formula  symmetry  case  functional  result
AuZn3 intermetallic  P63/mmc, no. 194  (10-10) surface, slab: large  the study of adsorption in BEEF-vdW (on RPBE's structures)  BEEF-vdW ensemble uncertainty in the Cl adsorption energy 0.15 eV; Bayesian error estimate for the OH adsorption energy (BEEF-vdW) 0.20 eV; standard deviation of E_ads(Cl) − E_ads(OH) over the BEEF-vdW ensemble 0.10 eV
CaYAl4 intermetallic  F-43m, no. 216  (111) surface  the study of adsorption in BEEF-vdW (on RPBE's structures)  BEEF-vdW ensemble uncertainty in the Cl adsorption energy 0.27 eV
Mg7In2  C2/m  (11-3) surface, slab: large  the study of adsorption in BEEF-vdW (on RPBE's structures)  BEEF-vdW ensemble uncertainty in the Cl adsorption energy 0.28 eV; Bayesian error estimate for the OH adsorption energy (BEEF-vdW) 0.38 eV; standard deviation of E_ads(Cl) − E_ads(OH) over the BEEF-vdW ensemble 0.14 eV
NaNi2S2 (sodium nickel sulfide)  P-3m1, no. 164  (10-11) surface  the study of adsorption in BEEF-vdW (on RPBE's structures)  BEEF-vdW ensemble uncertainty in the Cl adsorption energy 0.12 eV
Ti2Ge (titanium germanide)  I4/mmm, no. 139  (001) surface, slab: large  the study of adsorption in BEEF-vdW (on RPBE's structures)  BEEF-vdW ensemble uncertainty in the Cl adsorption energy 0.39 eV; Bayesian error estimate for the OH adsorption energy (BEEF-vdW) 0.38 eV; standard deviation of E_ads(Cl) − E_ads(OH) over the BEEF-vdW ensemble 0.07 eV